Computed values

## (001)-oriented LaZnGa3 surface (space group P2_1/m), 11.4 Å slab
DFT-HSE06 results
remark: doubtful: it includes the strain energy of another functional's geometry
E_surf: 0.9 J m⁻²

## aragonite (calcium carbonate), (001) facet, 15.9 Å slab
DFT-r2SCAN results
E_surf: 0.7 J m⁻²
expt.: CaCO3 (R-3c): surface energy 0.23 J/m² (single crystal, 298 K)

## (100)-oriented Cd2ZnSeTe2 surface (space group Cmc2_1), 19.8 Å slab
rMS-RPBEl results
remark: doubtful: it includes the strain energy of another functional's geometry
E_surf: 0.1 J m⁻²

## (10-10)-oriented BaPdO3 surface (space group P6_3mc), 14.7 Å slab
HISS results
remark: doubtful: it includes the strain energy of another functional's geometry
E_surf: 0.5 J m⁻²

## (100)-oriented Rb4GaI5 surface (space group I4), 22.5 Å slab
PET-OMat-S (machine-learned potential) results
E_surf: 0.1 J m⁻²

## (110)-oriented LaIr2Al3 surface (space group Cmcm), 18.5 Å slab
DFT-r2SCAN results
E_surf: 1.7 J m⁻²

## (100)-oriented Au2Cu2SnBi surface (space group I4mm), 8.4 Å slab
DFT-r2SCAN results
E_surf: 0.8 J m⁻²

## (101)-oriented YNi2Zn4 surface (space group I4/mmm), 11.7 Å slab
HISS results
remark: doubtful: it includes the strain energy of another functional's geometry
E_surf: 1.6 J m⁻²